First-principles data

PBEsol+D3 run on MgAl2P2 [P63/mmc] finished: c44 = 36.08 GPa, Poisson's ratio (Hill) = 0.250, polycrystalline longitudinal sound velocity = 7.560 km/s, aggregate shear-wave velocity VS = 4.366 km/s, Debye temperature from elastic constants = 540.6 K
LDA run on IrAgZnGa [F-43m] finished: c44 = 100.5 GPa, Poisson's ratio (Hill) = 0.397
PET-OMat-S (machine-learned potential) run on Li2Ni3As [R-3m] finished: c44 = 50.68 GPa, Poisson's ratio (Hill) = 0.286, polycrystalline longitudinal sound velocity = 5.554 km/s, aggregate shear-wave velocity VS = 3.039 km/s, Debye temperature from elastic constants = 430.8 K
MACE-MPA-0 (machine-learned potential) run on SrCo2SiGe [I4mm] finished: c44 = 52.43 GPa, Poisson's ratio (Hill) = 0.217, polycrystalline longitudinal sound velocity = 4.436 km/s, aggregate shear-wave velocity VS = 2.668 km/s, Debye temperature from elastic constants = 339.5 K
SevenNet-0 (machine-learned potential) run on Mo4NiGaC2 [P-6m2] finished: c44 = 50.42 GPa, Poisson's ratio (Hill) = 0.387, polycrystalline longitudinal sound velocity = 5.735 km/s, aggregate shear-wave velocity VS = 2.465 km/s, Debye temperature from elastic constants = 354.4 K
GGA-PBEsol run on Ba2RuHgO6 [Fm-3m] finished: c44 = 24.72 GPa, largest single-site spin moment (m_max) = 1.061 Bohr magnetons, Poisson's ratio (Hill) = 0.393, polycrystalline longitudinal sound velocity = 4.627 km/s, aggregate shear-wave velocity VS = 1.945 km/s, Debye temperature from elastic constants = 268.6 K
r²SCAN run on Fe7Si [I4/mmm] (remark: doubtful) finished: c44 = 107.8 GPa, atomic orbital magnetic moment (most magnetic element) = 0.051 Bohr magnetons, Poisson's ratio (Hill) = 0.316, polycrystalline longitudinal sound velocity = 5.920 km/s, aggregate shear-wave velocity VS = 3.073 km/s, Debye temperature from elastic constants = 453.2 K
PET-MAD-S 1.6 (machine-learned potential) run on Ta6VRu [I4/mmm] finished: c44 = 78.36 GPa, Poisson's ratio (Hill) = 0.300, polycrystalline longitudinal sound velocity = 4.165 km/s, aggregate shear-wave velocity VS = 2.226 km/s, Debye temperature from elastic constants = 288.6 K
PET-OMat-S (machine-learned potential) run on Ti3Ag2Al [P4/mmm] finished: c44 = 71.91 GPa, Poisson's ratio (Hill) = 0.317, polycrystalline longitudinal sound velocity = 5.076 km/s, aggregate shear-wave velocity VS = 2.627 km/s, Debye temperature from elastic constants = 341.6 K
GGA-PBEsol run on HfZrPtCo [F-43m] finished: c44 = 42.24 GPa, largest single-site spin moment (m_max) = 0.139 Bohr magnetons, Poisson's ratio (Hill) = 0.424, polycrystalline longitudinal sound velocity = 4.002 km/s, aggregate shear-wave velocity VS = 1.456 km/s, Debye temperature from elastic constants = 192.2 K
MACE-MPA-0 (machine-learned potential) run on Cr4GeC2As [P-6m2] finished: c44 = 34.71 GPa, Poisson's ratio (Hill) = 0.347, polycrystalline longitudinal sound velocity = 5.631 km/s, aggregate shear-wave velocity VS = 2.723 km/s, Debye temperature from elastic constants = 408.0 K
MACE-MPA-0 (machine-learned potential) run on K2InBiI6 [R3] finished: c44 = 5.56 GPa, Poisson's ratio (Hill) = 0.356, polycrystalline longitudinal sound velocity = 2.143 km/s, aggregate shear-wave velocity VS = 1.013 km/s, Debye temperature from elastic constants = 92.43 K
PET-OMat-S (machine-learned potential) run on Ir2Cu2Al3 [I4mm] finished: c44 = 105.8 GPa, Poisson's ratio (Hill) = 0.335
r²SCAN+rVV10 run on TiMo2S2Se4 [P3m1], under 0.5 GPa pressure finished: c44 = 19.36 GPa, Poisson's ratio (Hill) = 0.218
PET-OMat-S (machine-learned potential) run on Mg4Be3S6Se [R3m] finished: c44 = 18.78 GPa, Poisson's ratio (Hill) = 0.320, polycrystalline longitudinal sound velocity = 6.413 km/s, aggregate shear-wave velocity VS = 3.300 km/s, Debye temperature from elastic constants = 407.3 K
PET-OMat-S (machine-learned potential) run on VCu2Ge [I4/mmm] finished: c44 = 15.27 GPa, Poisson's ratio (Hill) = 0.428
SevenNet-l3i5 (machine-learned potential) run on Nb2TiTa2C5 [R3m] finished: c44 = 201.9 GPa, Poisson's ratio (Hill) = 0.262, polycrystalline longitudinal sound velocity = 7.214 km/s, aggregate shear-wave velocity VS = 4.099 km/s, Debye temperature from elastic constants = 607.8 K
r²SCAN run on HgAsSb [P3m1] (remark: doubtful: it relaxed to a cell whose proportions differ from the given one's by over 8%) finished: c44 = 9.01 GPa, Poisson's ratio (Hill) = 0.286, polycrystalline longitudinal sound velocity = 2.090 km/s, aggregate shear-wave velocity VS = 1.144 km/s, Debye temperature from elastic constants = 126.3 K
PET-OMat-S (machine-learned potential) run on Ru2VO6 [P42/mnm] (remark: doubtful: it relaxed to a cell whose proportions differ from the given one's by over 8%) finished: c44 = 111.3 GPa, Poisson's ratio (Hill) = 0.300, polycrystalline longitudinal sound velocity = 7.594 km/s, aggregate shear-wave velocity VS = 4.059 km/s, Debye temperature from elastic constants = 614.3 K
MACE-MPA-0 (machine-learned potential) run on Y2TiAu6 [P6/mmm] finished: c44 = 17.91 GPa, Poisson's ratio (Hill) = 0.398, polycrystalline longitudinal sound velocity = 3.184 km/s, aggregate shear-wave velocity VS = 1.312 km/s, Debye temperature from elastic constants = 160.9 K
PET-OMat-S (machine-learned potential) run on Zr5In2Pb [I4/mmm] finished: c44 = 67.16 GPa, Poisson's ratio (Hill) = 0.308, polycrystalline longitudinal sound velocity = 4.150 km/s, aggregate shear-wave velocity VS = 2.186 km/s, Debye temperature from elastic constants = 257.2 K
PET-OMat-S (machine-learned potential) run on LaEuTi2O6 [P4/mmm] finished: c44 = 71.48 GPa, Poisson's ratio (Hill) = 0.291, polycrystalline longitudinal sound velocity = 6.653 km/s, aggregate shear-wave velocity VS = 3.611 km/s, Debye temperature from elastic constants = 519.3 K
SevenNet-l3i5 (machine-learned potential) run on MgLu2SiSe6 [R-3] finished: c44 = 27.13 GPa, Poisson's ratio (Hill) = 0.297, polycrystalline longitudinal sound velocity = 3.656 km/s, aggregate shear-wave velocity VS = 1.963 km/s, Debye temperature from elastic constants = 225.4 K
Stillinger-Weber (force field) run on Hg3Zn3S2Se4 [P3m1] finished: c44 = 21.99 GPa, Poisson's ratio (Hill) = 0.325, polycrystalline longitudinal sound velocity = 3.866 km/s, aggregate shear-wave velocity VS = 1.967 km/s, Debye temperature from elastic constants = 226.2 K